Simulation summary

Task: estimate the PET-MAD, on structures that it relaxed and DFT didn't result for a (112̄4) slab of Cr₃S₆Ti in P3̄1c, #163 (remark: on (11−24), C next to Cr, H to S).
Answer: dissociative adsorption barrier of gas-phase CH₄ (MLIP, on MLIP-relaxed structures) 1.28 eV, CH₄ dissociation barrier from the adsorbed state, with energies and relaxed structures from a machine-learned interatomic potential 1.63 eV, CH₄ dissociation TS energy from a machine-learning potential on structures it optimized 1.28 eV and dissociative adsorption energy of CH₄ with fragments on neighboring sites, relaxed and evaluated with a machine-learned potential 0.89 eV

Task: estimate the PET-MAD, on structures that it relaxed and DFT didn't result for a (001) slab of O₃₁Sr₃₂ in P2/m, #10 (remark: on the first side of (001), next to Sr).
Answer: dissociative adsorption barrier of gas-phase CH₄ (MLIP, on MLIP-relaxed structures) 0.93 eV, CH₄ dissociation barrier from the adsorbed state, with energies and relaxed structures from a machine-learned interatomic potential 1.03 eV, CH₄ dissociation TS energy from a machine-learning potential on structures it optimized 0.93 eV and dissociative adsorption energy of CH₄ with fragments on neighboring sites, relaxed and evaluated with a machine-learned potential -0.99 eV

Task: estimate the PET-MAD, on structures that it relaxed and DFT didn't result for a (404̄1) slab of Ce₃O₁₃Y₅ in R3̄, #148 (remark: on (40−41), nearest to O).
Answer: dissociative adsorption barrier of gas-phase CH₄ (MLIP, on MLIP-relaxed structures) 0.36 eV, CH₄ dissociation barrier from the adsorbed state, with energies and relaxed structures from a machine-learned interatomic potential 0.68 eV and CH₄ dissociation TS energy from a machine-learning potential on structures it optimized 0.36 eV

Task: estimate the PET-MAD, on structures that it relaxed and DFT didn't result for a (110) slab of N₆RuW₅ in I4/mmm, #139 (remark: on the RuW3N2 side of (110), next to Ru).
Answer: dissociative adsorption barrier of gas-phase CH₄ (MLIP, on MLIP-relaxed structures) 0.16 eV, CH₄ dissociation barrier from the adsorbed state, with energies and relaxed structures from a machine-learned interatomic potential 0.48 eV and CH₄ dissociation TS energy from a machine-learning potential on structures it optimized 0.16 eV